Calculated properties

- Rb3Ce2HgS6 in C2/m: r²SCAN+rVV10 net magnetic moment 0.0 μB per atom
- Sc4Ag3Zn2 in C2/m: r2SCAN nearest neighbours (Ag–Zn) 2.76 Å, nearest neighbours (Sc–Ag) 2.83 Å
- Tl<sub>2</sub>HfI<sub>5</sub>Br in I4mm: r²SCAN+rVV10 shifted to the HSE06 gap theoretical onset above band gap 0.26 eV, onset of direct absorption at 10 per μm 3.35 eV, direct absorption at 589 nm 0.00 per μm, efficiency of an ideal solar cell 0.5 μm thick by direct absorption 5.2 %
- Ce4RuAt5 in C2/m: r²SCAN+rVV10 mean Bader charge (Ce) 1.36 e, mean Bader charge (Ru) -2.12 e, mean Bader charge (At) -0.67 e
- TaRhPt<sub>2</sub> in Amm2: r2SCAN states at the Fermi level per eV per atom of its element (Ta 5d) 0.27, states at the Fermi level per eV per atom of its element (Rh 4d) 0.43, states at the Fermi level per eV per atom of its element (Pt 5d) 0.17
- AgNiTc<sub>2</sub>O<sub>8</sub> in C2/m: r²SCAN+U site moments (Ni) 1.61 μB, site moments (Tc) -0.19 μB
- KNa2GdBr6 in R3: r²SCAN+rVV10 mean Bader charge (K) 0.85 e, mean Bader charge (Na) 0.88 e, mean Bader charge (Gd) 2.01 e, mean Bader charge (Br) -0.77 e
- C<sub>13</sub>H<sub>17</sub>BrO<sub>5</sub>S in P2<sub>1</sub>: r²SCAN+rVV10 formation energy -0.3 eV per atom
- Ba2Nb5O9 in P4/mmm: r2SCAN (remark: metallic, and in good metals electrons carry most of the heat) electronic thermal conductivity by Wiedemann Franz at 300 K 31 W/(m K), bulk over shear modulus 1.68, longitudinal sound speed 7.12 km/s, transverse sound speed 4.10 km/s, mean sound speed 4.56 km/s, Debye temperature 572 K, minimum lattice thermal conductivity 1.5 W/(m K)
- alpha-GaO(OH) in Pnma: r2SCAN mean Bader basin volume (Ga) 7.0 Å³, mean Bader basin volume (O) 12.2 Å³, mean Bader basin volume (H) 1.4 Å³
- Cr<sub>2</sub>CoIr<sub>8</sub> in C2/m: r2SCAN formation energy -0.1 eV per atom
- Y<sub>8</sub>Ge<sub>3</sub>SbTe<sub>4</sub> in R-3m: r²SCAN+rVV10 elastic constant (C11) 124 GPa, elastic constant (C12) 33.2 GPa, elastic constant (C13) 43.8 GPa, elastic constant (C33) 109 GPa, elastic constant (C44) 54.7 GPa, elastic constant (C14) -17.1 GPa
- TaV<sub>2</sub>Fe<sub>3</sub> in P4/mmm: r2SCAN site moments (Ta) -0.21 μB, site moments (V) -1.27 μB
- Ni4GeB in C2/c: r2SCAN absorption of a small sphere in water (400 to 700 nm) 21 μm²/μm³, absorption of a small sphere in water (700 to 1350 nm) 5.3 μm²/μm³
- Na<sub>4</sub>PaO<sub>5</sub> in I4/m: r2SCAN reflectance (450 nm) 12 %, reflectance (550 nm) 14 %, reflectance (633 nm) 13 %, reflectance (650 nm) 13 %
- Sr<sub>2</sub>MgIr<sub>3</sub>As<sub>4</sub> in P-4m2: r2SCAN mean Bader basin volume (Sr) 17.6 Å³, mean Bader basin volume (Mg) 6.1 Å³, mean Bader basin volume (Ir) 23.5 Å³, mean Bader basin volume (As) 21.2 Å³